{"compound": "ordered In0.75Al0.25As", "space_group": "P3m1", "system": "(11-20) slab, 4.2 Å thin film", "method": "DFT-PBEsol", "VBM depth below vacuum [eV]": 5.46}
{"compound": "F6 K3 La1", "space_group": "C2/m", "system": "(010) slab, 13.3 Å thin film", "method": "hybrid DFT (HSE06)", "γ_surf [J/m²]": 0.24}